DFT results

formula; space group; functional; conduction-band effective mass [m_0]
BaTeO4; I41/a; DFT (PBE); 0.51